formula	symmetry	method	result
triclinic Ca5As3O12F apatite	-	r2SCAN	average volume of calcium atoms by Bader partitioning 12.0 Å^3; average volume of arsenic atoms by Bader partitioning 7.6 Å^3; average volume of oxygen atoms by Bader partitioning 15.0 Å^3; average volume of fluorine atoms by Bader partitioning 17.2 Å^3
L21 SnCrRu2	-	r2SCAN	average volume of ruthenium atoms by Bader partitioning 17.2 Å^3; average volume of chromium atoms by Bader partitioning 10.1 Å^3; average volume of tin atoms by Bader partitioning 14.7 Å^3
Sc6As2P3Te	C2/m	r2SCAN	imaginary part of the interband dielectric function at 3 eV 12; imaginary part of the interband dielectric function at 5 eV 9.0
V3ZnO8	Cm	r2SCAN+U shifted to the HSE06 gap	long-wavelength index of refraction 2.60; high-frequency dielectric constant 6.77; real part of the complex refractive index at 589 nm 2.19; double refraction at long wavelengths 0.218; refractive-index anisotropy at 589 nm 1.371; energy at which direct absorption first reaches 1 per micrometre 1.91 eV